## PrRu2B2 (Fddd, No. 70)
r2SCAN results
volume per atom: 14.9 Å³/atom